Formula & Symmetry & System & Functional & Remark & Result & observed \\
\hline
TaNbN2 & P-3m1 & - & SevenNet-l3i5 (machine-learned potential) & - & minimum optical phonon frequency ω$_{min}$ at the Γ point (imaginary modes negative) 128.0 cm^-1 & - \\
rhombohedral MgSiO$_{3}$ & R32 & neutral magnesium-on-silicon antisite defect ($\mathrm{Mg_{Si}}$), supercell of 40 atoms & PBE & - & calculated largest energy gap near the Fermi level 5.079 eV; calculated energy gap between occupied and unoccupied states 0.000 eV & undoped MgSiO3 (enstatite, Pbca): band gap 8.8 eV (300 K, normal-incidence specular reflectance) \\
orthorhombic ZnSiN$_{2}$ & Pna2$_{1}$ & - & PBE & - & calculated E$_{g}$ 3.44 eV & - \\
NbWTi2O8 & Pm & neutral Ti vacancy (site 1 of 2), 24-atom cell, from the pure elements & PBEsol & doubtful: it includes the strain energy of another functional's geometry & formation energy E$_{f}$ 5.47 eV & - \\
NaAuPb & Fmmm & (110) surface, 4.9 Å film & PET-OMAD-S (machine-learned potential) & - & E$_{surf}$ 0.49 J/m^2 & - \\
wurtzite AlAs & - & (10-10) surface plane, d$_{slab}$ = 13.9 Å & HSE06@PBE & - & E$_{vac}$ − E$_{VBM}$ 5.74 eV & AlAs (F-43m): ionisation energy 6 eV \\
orthorhombic ZrTiC$_{2}$ & Pmmn & (0 1 0) surface plane, d$_{slab}$ = 6.8 Å & PBEsol & - & average distance from each atom to its closest neighbor 2.180 Å; geometric slab thickness excluding atomic radii 4.541 Å; shortest interatomic distance d$_{min}$ 2.088 Å & - \\
trigonal SiGe & P-3m1 & neutral germanium-on-silicon antisite defect ($\mathrm{Ge_{Si}}$), 36-site supercell, μ_Si at the Si-rich limit & r2SCAN & doubtful: it includes the strain energy of another functional's geometry & formation energy E$_{f}$ -0.13 eV & - \\
rhombohedral Cd$_{2}$Zn$_{2}$TeSe$_{3}$ & R3m & - & LDA & - & B$_{0}$ 57 GPa & - \\
hexagonal GaNbC$_{2}$ & P6$_{3}$mc & - & PBE & - & unit-cell edge length a 3.434 Å; lattice constant c 10.87 Å & - \\
ZrTaIr2Si2 & Pmn21 & neutral Ir-on-Zr antisite, 24-atom cell & r2SCAN & - & average outward displacement of the defect's nearest neighbors -0.037 Å; largest host-atom relaxation distance 0.091 Å & - \\
rhombohedral ZrNbC$_{2}$ & R-3m & - & r2SCAN & - & unit-cell edge length a 3.239 Å; lattice constant c 15.95 Å & - \\
W2MoSi6 & C222 & (001) surface, 6.6 Å film & PBEsol & - & work function Φ 4.39 eV & - \\
trigonal In$_{2}$Ga$_{2}$SSe$_{3}$ & P3m1 & arsenic dopant on a selenium site ($\mathrm{As_{Se}}$) (site 3 of 3), 16.7% As substitution & PBE+D3(BJ) & - & unit-cell edge length a 3.883 Å; lattice constant c 15.94 Å; ⟨d⟩ from the doped site to its 3 NNs 2.396 Å; atomic volume change ΔΩ/Ω$_{0}$ -0.281 % & - \\
cubic Ti$_{4}$Ni$_{4}$SiGe$_{3}$ & P-43m & - & PBEsol & - & G$_{VRH}$ 93.09 GPa; Hill-averaged Young's modulus 234.6 GPa; highest Gamma-point phonon wavenumber of the calculated cell 363.6 cm^-1; ΔH$_{mix}$ relative to TiNiSi (F-43m) and TiNiGe (F-43m) -0.213 meV/atom; ν$_{H}$ 0.260; polycrystalline longitudinal elastic wave velocity v$_{l}$ 6.669 km/s & - \\
monoclinic InGaSe$_{2}$ & Cm & isolated sheet, 4-layer stack & rVV10 & - & calculated E$_{g}$ 0.78 eV & - \\